We ran r²SCAN on Nb substituting for Ti in HfTiO4 [Pmma] (1 in 4) and found that its calculated widest gap near the Fermi level is 2.454 eV and its calculated gap between filled and empty levels is 0.000 eV. When HfTiO4 (orthorhombic, Pbcn) is measured, the optical gap is 3.42 eV (film, annealed, indirect allowed transition, XPS Hf:Ti 0.38:0.62, optical absorption).

We ran MACE-MPA-0+D3(BJ) (machine-learned potential) on cubic La4Pt4BiSb3 [P-43m] and found that its transverse speed of sound in a polycrystal is 1.704 km/s and its elastic Debye temperature is 193.2 K.